First-principles data

With PBEsol on HSE06 geometries, we obtain for a N<sub>O</sub> center in β-Ga<sub>2</sub>O<sub>3</sub> (charge +2, spin 1/2, on the O site with 3 Ga at a mean 1.91 Å, about C1 symmetry, nucleus: Ga with 5 O at 1.90 to 2.00 Å, 2.98 Å from the atom with the most spin) (remark: the isotropic part lacks core polarization) an isotropic ⁶⁹Ga hyperfine coupling a of -2.75 MHz and an axial ⁶⁹Ga hyperfine coupling b (A∥ = a + 2b) of 1.85 MHz.